DFT results

α-cristobalite SiO2(101) with a single-silanol density of 4.9 nm⁻², band of the C-O stretch of CO bonded to Ru (the lower in wavenumber of 2 such; one mode per cell) at the reacting site after the step Ru(chd)(CO)3 → Ru(chd)(CO)2* + CO (chd = 1,3-cyclohexadiene), cell covering 1.6 square nanometres by rev-vdW-DF2 (remark: such values missed their lab check in r2SCAN+rVV10; the product may have lower forms) => harmonic vibrational wavenumber ν̃ 1874 1/cm